DFT results

Task: estimate the HISS result for a Si dangling bond (backed by three Si, a centre of the Pb family) with added O near the interface of SiO<sub>2</sub>/Si<sub>0.75</sub>Ge<sub>0.25</sub>(110) strained to Si (depth in Si<sub>0.75</sub>Ge<sub>0.25</sub> = 0.8 Å, relative to interface 2) (remark: one site in one model; shallow levels aren't counted; a lower structure may be missing; the passivant also bonds to other atoms; the defect moves or rebonds away from this site).
Answer: energetically favoured charge state with E<sub>F</sub> at the top of the Si<sub>0.75</sub>Ge<sub>0.25</sub> valence band 1 e and stable charge state for the Fermi level at the Si<sub>0.75</sub>Ge<sub>0.25</sub> conduction band minimum 0.00 e